Formula	Space group	Case	Theory	Remark	Result
periclase (magnesia)	-	Mg-site Rh (Rh_Mg), charge 0, spin 1/2, about D4h symmetry, nucleus: Rh with 6 O at 2.12 to 2.28 Å, part of the defect and with the most spin	DD-PBE0 on HSE06 geometries	-	Voronoi spin population of the atom 0.794 electrons
a-Ga-Zn-O (cation ratio Ga:Zn = 5:1)	-	O atom (bonded to 2 Ga and 1 Zn; to 3 Ga without the defect; 2.92 Å from the defect) at an O vacancy (charge 0; the missing O was bonded to 2 Ga and 1 Zn; nearest metals Ga at 1.3 Å, Zn at 1.8 Å, Ga at 2.4 Å, Ga at 2.9 Å and Zn at 3.5 Å)	HSE06 on r²SCAN geometries	such values missed their lab check; a learned potential made the glass	¹⁷O QCC (C_Q) 4.67 MHz
SiH2Cl2* on Si-terminated RhSi(011) (MnP prototype, b < a < c) at a preadsorbed F coverage of 17.7 nm⁻²	-	surface cell area 1.58 nm²	r²SCAN+rVV10//rev-vdW-DF2	the same calculation in rev-vdW-DF2 missed its lab check on clean surfaces; the surface itself rearranges; the layer rearranges into a lower form than its reference; an adsorbed state may be short-lived; the layer has a lower arrangement that the search missed; may include a further rebuilding of the surface	E_ads (negative if bound) -0.36 eV; adsorption energy difference from the bare surface (positive if weaker) 0.16 eV
hydroxylated α-Al2O3(0001), with 15.3 bridging OH per nm²	-	reaction O-AlH2(NMe3)* + H2O → O-AlH(OH)(NMe3)* + H2 (co-reactant's ligand exchange; following O-H* + AlH3(NMe3) → O-AlH2(NMe3)* + H2; the grafted Al is bonded to one O and one OH of the surface), 1.37 nm² cell	r²SCAN+rVV10	so low a frequency is only rough	lower limit on νi of the TS imaginary mode 179 cm⁻¹
amorphous In-Ga oxide (In:Ga = 1:5)	-	O atom (bonded to 1 In and 3 Ga at 1.98 to 2.28 Å), defect-free, quenched sample 7	LAK on r²SCAN geometries	such values missed their lab check; a learned potential made the glass	¹⁷O QCC (C_Q) -2.27 MHz
hydrogen-terminated silicon (111) with one Si-H bond per top-layer atom	-	etch step (*Si)3SiBr + H2O(g) → (*Si)2SiBr(OH) + *SiH (H2O breaking the Si-Si back bond), 1.15 nm² surface cell	HSE06-D3(BJ)//r²SCAN+rVV10	its k-points omit Γ, so the gap may be too wide	theoretical band gap of the thin slab before the reaction step, including surface states 1.85 eV; highest occupied level of the slab relative to the vacuum level before reaction -5.50 eV; E_LUMO (slab, before reaction, vs. vacuum) -3.65 eV; theoretical band gap Eg of the thin slab after reaction (surface states included, any gas-phase product removed) 1.91 eV; vacuum-referenced energy of the slab's highest occupied state after reaction and desorption of any volatile product -5.40 eV; lowest unoccupied orbital energy ε_LUMO of the slab relative to E_vac (post-step, any volatile product removed) -3.48 eV
a-In-Ga-O (cation ratio In:Ga = 2:1)	-	In atom (bonded to 6 O at 2.02 to 2.57 Å), quenched sample no. 5, free of defects	r²SCAN with semicore states	such values missed their lab check, which had only other elements; a learned potential made the glass	¹¹⁵In NQCC (C_Q) -342 MHz
gaseous ReH4	-	name: rhenium tetrahydride	binary-encounter-Bethe (BEB) theory on G0W0 levels//ωB97X-D3(BJ)	not checked against measurements	electron-impact ionization rate constant (Maxwellian EEDF, Te = 2 eV) 5e-16 m³/s; electron-impact ionization rate constant (Maxwellian EEDF, Te = 3 eV) 3.2e-15 m³/s; electron-impact ionization rate constant (Maxwellian EEDF, Te = 5 eV) 1.7e-14 m³/s; electron-impact ionization rate constant (Maxwellian EEDF, Te = 10 eV) 7.5e-14 m³/s
W(110)-(2×1)-O with O in threefold hollows at half-monolayer coverage	-	band of the torsion of CH3 bonded to N (mixed with the W-N stretch of N bonded to two C and two W; one mode per cell) at the reacting site after the step SiMe3(NMe2) → SiMe3* + NMe2*, cell area 1.1 nm²	r²SCAN+rVV10	such values missed their lab check in r2SCAN+rVV10; the product may have lower forms; less sure, as it couples to atoms that were held	vibrational frequency in the harmonic approximation 340 cm⁻¹; ν̃_harm with H replaced by ²H 293 cm⁻¹
HfO2	Pca21	Sc on Hf's site, charge +1, spin 1, about C1 symmetry, nucleus: Sc with 7 O at 2.08 to 2.28 Å, part of the defect, 2.15 Å from the atom with the most spin	PBEsol on HSE06 geometries	not checked against measurements; a lower, rearranged state exists; the electron may be partly the host's own; the sign means little, as η is near 1	⁴⁵Sc quadrupolar coupling constant CQ -12.8 MHz
initially clean m-WO3(001) after O → 2 Cl exchange at 5.5 O sites per nm²	-	1.08 nm² surface cell	r²SCAN+rVV10	a rebuilt layer, which a real surface needn't reach; from a provisional projection	mean pre-modification ICOHP of the unbroken back bonds to O for a lifted surface W atom that binds 5 added Cl -7.22 eV; ICOHP on the modified surface averaged over the intact backbonds to O neighbors of a raised surface W bearing 5 added Cl -9.91 eV
SiO2/Si3N4 interface	-	N atom (bonded to 3 Si at 1.73 to 1.85 Å; 2.6 Å from the defect's centre; 1.1 Å into the amorphous Si3N4 from the interface) at an O vacancy (charge 0; 0.4 Å into the amorphous SiO2 from the interface) in a stack	HSE06	one small model of the interface	q_IAO(N) in the ground state -1.06 e
shorted MIM capacitor with Ir(110) electrodes and a tetragonal (P42/nmc) ZrO2(100) dielectric	-	single-domain abrupt model, 8 cation planes, clamped to the polar phase's lattice, pseudocubic indices, fourfold axis in-plane along the polar phase's long axis, fcc Ir strained to the film	PBEsol with a finer k-mesh on r²SCAN+rVV10 geometries	the same calculation in HSE06 missed its lab check	(φn,top + φn,bottom)/2 1.59 eV; hole injection barrier averaged over the top and bottom electrodes 2.45 eV
the reaction Ru(acac)2(CO)2* → Ru(CH3C(O)CHC(CH2)O)(acac)(CO)2* + H* on Ru(0001) precovered with 23.9 B per nm²	-	1.59 nm² cell, acac: acetylacetonate	harmonic transition-state theory on RPBE//rev-vdW-DF2	the surface itself rearranges; the search may have missed a lower arrangement of the layer; may be too fast, as any rise to the separated fragments isn't counted	log10 of the reactive sticking coefficient at 300 °C -22.6
cerium-doped R3m InGaZnO4 with a dopant concentration of 1.4×10²¹ cm⁻³ (11.1% of the zinc sites)	-	crystalline, Ga and Zn in distinct layers, ordered neutral dopants, lattice constants fixed at pristine r2SCAN values, SOC neglected	r²SCAN	not checked against measurements; one dopant per cell can't show mixed charge states	number of free electrons per dopant atom 1
one Cs atom on free-standing monolayer 1H-MoSe2 with O in place of one Se of the upper face	-	-	HSE06+rVV10 on r²SCAN+rVV10 geometries	not checked against measurements	Ea for penetration of the sheet from above, from the landing site 9.26 eV; permeation barrier through the sheet from the lower side, relative to the adsorption site where the atom lands 8.64 eV